| Formula | Method | Remark | Result |
|---|---|---|---|
| gas-phase reaction HfEtCl3 → HfCl3 + Et | ωB97M-V//PBE0-D3(BJ) | not checked against measurements | bond dissociation enthalpy at 298 K 303.2 kJ/mol; Gibbs energy of reaction at 298 K and 1 bar 252 kJ/mol; Gibbs energy of reaction at 500 K and 1 bar 216 kJ/mol; Gibbs energy of reaction at 700 K and 1 bar 180 kJ/mol |
| gas-phase reaction Te(CF3)2 → Te(CF3) + CF3 | PBE0-D3(BJ) | spin-orbit coupling is treated only roughly | bond dissociation enthalpy at 298 K 200.4 kJ/mol; reaction entropy at 298 K and 1 bar 178 J/(mol K) |
| gas-phase reaction SnH3(OiPr) → SnH2(OiPr) + H | r2SCAN-D4//PBE0-D3(BJ) | - | bond dissociation enthalpy at 298 K 293.6 kJ/mol |
| gas-phase reaction ZrCl4(NMe3) → ZrCl4 + NMe3 | PBE0-D3(BJ) | not checked against measurements | bond dissociation enthalpy at 298 K 94.2 kJ/mol; reaction entropy at 298 K and 1 bar 170 J/(mol K) |
| gas-phase reaction AlH2(iBu) → AlH2 + iBu | ωB97M(2)//PBE0-D3(BJ) | not checked against measurements | bond dissociation enthalpy at 298 K 331.4 kJ/mol |
| gas-phase reaction CoCl2(NMe3) → CoCl2 + NMe3 | ωB97M-V//PBE0-D3(BJ) | this method missed its lab check | bond dissociation enthalpy at 298 K 119.5 kJ/mol; Gibbs energy of reaction at 298 K and 1 bar 79 kJ/mol; Gibbs energy of reaction at 500 K and 1 bar 50 kJ/mol; Gibbs energy of reaction at 700 K and 1 bar 21 kJ/mol |
| gas-phase reaction ZnCl(OtBu) → ZnCl + OtBu | r2SCAN-D4//PBE0-D3(BJ) | not checked against measurements | bond dissociation enthalpy at 298 K 336.2 kJ/mol |
| gas-phase reaction AlH2(OtBu) → AlH2 + OtBu | ωB97M(2)//PBE0-D3(BJ) | not checked against measurements | bond dissociation enthalpy at 298 K 492.7 kJ/mol |
| gas-phase reaction Hf(MeCp)2Me(OMe) → Hf(MeCp)2Me + OMe | PBE0-D3(BJ) | not checked against measurements | bond dissociation enthalpy at 298 K 423.2 kJ/mol; reaction entropy at 298 K and 1 bar 185 J/(mol K) |
| gas-phase reaction InCl2(OSiH3) → InCl(OSiH3) + Cl | PBE0-D3(BJ) | not checked against measurements | bond dissociation enthalpy at 298 K 354.0 kJ/mol; reaction entropy at 298 K and 1 bar 135 J/(mol K) |
| the gas-phase reaction Sn(MeCp)2 → Sn(MeCp) + MeCp | CCSD(T)//PBE0-D3(BJ) | not checked against measurements | bond dissociation enthalpy at 298 K 270.7 kJ/mol |
| the gas-phase reaction MoOF4 → MoOF3 + F | r2SCAN-D4//PBE0-D3(BJ) | - | bond dissociation enthalpy at 298 K 464.3 kJ/mol |